Computed values

tetragonal Ga6 Ge1 Mg1 P8 [I-42m] by r2SCAN meta-GGA -> magnetic moment 0.00 μB/atom
orthorhombic Hf3 O7 Sn1 [Pca2<sub>1</sub>] by r2SCAN meta-GGA -> magnetic moment 0.00 μB/atom
cubic Mo1 O6 Tc1 [Fm-3m] by r2SCAN meta-GGA -> magnetic moment 0.00 μB/atom
monoclinic Al1 In1 Te2 [C2/c] by r²SCAN+rVV10 -> magnetic moment 0.00 μB/atom
LiMg2Cd2AlTe6 [C222] by HSE06+D3 -> magnetic moment 0.00 μB/atom
tetragonal Sb1 Sn4 Te3 [I4/mmm] by r²SCAN+rVV10 -> magnetic moment 0.00 μB/atom
tetragonal Ge1 O1 Sr1 V1 Zr1 [P4/nmm] by r2SCAN meta-GGA -> magnetic moment 0.00 μB/atom
Lu2MgAl4HfO12 [Pm] by HSE06 hybrid DFT -> magnetic moment 0.00 μB/atom
MnPdHg [Cc] by r2SCAN meta-GGA (remark: the magnetic order is undecided) -> magnetic moment 0.00 μB/atom
cubic Ga1 S4 Se4 Zr4 [F-43m] by r2SCAN meta-GGA -> magnetic moment 0.00 μB/atom
tetragonal Ni5 Pd1 Ta2 [P4/mmm] by DFT (PBEsol) -> magnetic moment 0.00 μB/atom
W3Mo2O15 [Pnma] by r²SCAN+rVV10 -> magnetic moment 0.00 μB/atom